Calculated properties

* Cu2OSe (space group C2): PET-OMat-S (machine-learned potential) lowest zone-centre optic mode frequency (negative when imaginary) 127.0 cm^-1
* TaVS5 (space group I4mm), under 0.5 GPa: PET-OMat-S (machine-learned potential) V/N 31.8 A^3/atom
* MoS2, two-dimensional crystal, under an in-plane biaxial strain of +4.5%: LDA (remark: without LO-TO splitting) ω_max(Γ) 455 cm^-1
* cubic PbTiO3 (space group Pm-3m): WC formation energy from the elements -2.37 eV/atom; vs observed: PbTiO3 (P4mm): formation enthalpy -1195 kJ/mol, or -2.4765 eV/atom (298 K)
* GeSi2C2Sn (space group P3m1): SevenNet-l3i5 (machine-learned potential) elastic stiffness constant C44 20.63 GPa
* Mo2S3Se, sheet, -1% biaxial strain in its plane: PET-MAD-S 1.6 (machine-learned potential) strain-induced change in total energy 3.115 meV per atom, mean normal membrane stress (tension positive) -1.718 N/m
* K2SeBr6 (space group Fm-3m), uniaxial strain ε = -1% along [110]: LDA (remark: doubtful) CBM effective mass 0.26 m_e
* ordered W0.5Mo0.5O3 (space group P4/mmm), under 5 GPa: r2SCAN V/N 13.5 A^3/atom
* ordered AgCl0.5I0.5 (space group P4mm): PBE+D3(BJ) V/N 25.2 A^3/atom
* Cu2PbSiO4 (space group Pmmm): PBE+D3(BJ) DOS near EF (about ±0.2 eV) 0.214 states/eV per atom
* ordered Cd0.8Mg0.2Te (space group R3m): PET-MAD-S 1.6 (machine-learned potential) GH 9.79 GPa, Hill Young's modulus EH 26.98 GPa, elastic stiffness constant C11 53.51 GPa, elastic stiffness constant C12 30.09 GPa, elastic stiffness constant C13 26.49 GPa, elastic stiffness constant C33 58.71 GPa
* ordered GaSe0.5S0.5 (space group P-6m2), uniaxial strain ε = -0.8% along [1-100]: PBE+D3(BJ) CBM effective mass 0.16 m_e